Calculated properties

[PBEsol] FeMnSSe [R3m], (101̄0)-plane biaxial strain: -2.4%: lattice parameter along the a axis = 3.528 Å, c-axis length = 16.02 Å, D_calc = 6.563 g/cm³, average nearest-neighbor distance = 2.319 Å, minimum distance from Mn to its nearest neighbors = 2.369 Å, longest Mn–neighbour distance in the first coordination sphere = 2.595 Å
[PBE+D3(BJ)] In3Te4 [R-3m], +2.4% biaxial strain in the (0001) plane: lattice parameter along the a axis = 4.388 Å, c-axis length = 38.76 Å, D_calc = 6.589 g/cm³, average nearest-neighbor distance = 2.977 Å, minimum distance from In to its nearest neighbors = 2.915 Å, longest In–neighbour distance in the first coordination sphere = 3.214 Å [lab value: unstrained In3Te4 (hR7, R-3m): a = 4.27, c = 40.9 Å]